Computed values

Crystal & Space group & Case & Method & Remark & Quadrupole coupling eQVzz/h of ⁷⁵As [MHz] & Net spin on the atom (in its Voronoi cell) [electrons] \\
\hline
zinc blende gallium arsenide & F-43m & pair made of an O dopant on an As site and an interstitial H atom, charge +1, spin 1/2, about Cs symmetry, nucleus: As with 4 Ga at 2.43 to 2.45 Å, 2.43 Å from the atom with the most spin, mean of 2 alike & DD-PBE0 on HSE06 geometries & this charge is never the stable one & 12.7 & 0.051 \\